1. layered hexagonal (held flat) GaN with Sb on 4.17% of the cation sites, stress-free, one quasi-random Ga46Sb2N48 cell: r²SCAN+rVV10 (remark: the same calculation in HSE06 missed its lab check) calculated energy band gap (counting any defect levels) 0.63 eV
2. monoclinic HfO2 (P21/c), Br on O's site, on the O site with 3 Hf neighbours at a mean 2.08 Å, net spin 0 μB at charge +3 and 1 μB at charge +2: DFT (r2SCAN) (remark: it has rearranged away from the named sites; one charge is never the lowest (negative U); this method missed its lab check) (3+/2+) CTL above the VBM 0.33 eV, (3+/2+) CTL below the CBM 4.26 eV